formula & space group & system & functional & remark & segregation energy per Fe atom from the bulk to the relaxed fracture surface (negative for an embrittler) [eV] & relative change in relaxed work of separation with respect to the pure crystal [%] \\
\hline
Mo & Im-3m, no. 229 & cleavage fracture on a (100) plane decorated with Fe_Mo substitutional defects, Γ_Fe = 2.52 nm⁻² (1 per 4 primitive 2D cells), cell charge q = 0, cleaved between atomic planes spaced by 1.58 Å & r²SCAN & this method missed its lab check; not fully relaxed; r2SCAN probably overstates the clean faces' magnetism & -0.95 & -5.6 \\